Po (311) (Pm-3m, cubic), 5.0 Å thin film / DFT (r2SCAN) / work function: 4.87 eV
Ta5Ru intermetallic (C2/m, monoclinic), (100) surface, 9.7 Å thin film / optB86b-vdW / work function: 4.23 eV
lanthanum platinum zinc silicide LaPt2ZnSi (P4/nmm, tetragonal), (100) surface, 4.2 Å thin film / vdW-DF2 / work function: 3.92 eV
Ca2Ag3In2 (C2/m), (100) surface, 5.1 Å film / DFT (r2SCAN) / work function: 3.40 eV
Mg3PtPd2Ga3 intermetallic (P-62m, hexagonal), (10-10) surface, 12.0 Å thin film / TM / work function: 4.04 eV
Y8Ag2Ga (C2/m), (110) surface, 9.8 Å film / DFT-PBEsol / work function: 3.02 eV
Ta6Ru5Rh intermetallic (C2/m, monoclinic), (110) surface, 8.1 Å thin film / DFT-PBEsol / work function: 4.32 eV
La5Se4S (110) (I4/mmm, tetragonal), 6.0 Å thin film / DFT-PBEsol / work function: 2.70 eV
scandium nickel silicide Sc2Ni2Si (Immm, orthorhombic), (100) surface, 7.8 Å thin film / DFT-PBEsol / work function: 4.03 eV
lanthanum zinc arsenide LaZnAs2, thin (100)-oriented layer, ca. 8 Å thick, in the ordered crystal's own setting, outermost Zn sites occupied by Cd / vdW-DF-cx / work function: 4.09 eV
RuRh3, (100) film, about 8 Å thick, with Co for the outermost Ru / hybrid DFT (HSE06) (remark: doubtful) / work function: 4.64 eV
Bi2AsSe (11-20) (R-3m, rhombohedral), 10.2 Å thin film / HISS (remark: doubtful) / work function: 4.27 eV
RuIr3 intermetallic (R-3m, rhombohedral), (11-20) surface, 12.1 Å thin film / DFT-PBEsol / work function: 4.90 eV
PdCuZnAl intermetallic (F-43m, cubic), (110) surface, 10.6 Å thin film / DFT (r2SCAN) / work function: 4.82 eV
Mg3Zr4, (101) film, about 9 Å thick ({771} on the underlying cubic axes), with In for the outermost Mg / DFT-PBEsol / work function: 3.61 eV
lanthanum iridium germanide LaIr2Ge2 (P4/nmm, tetragonal), (100) surface, 8.5 Å thin film / DFT-PBEsol / work function: 4.08 eV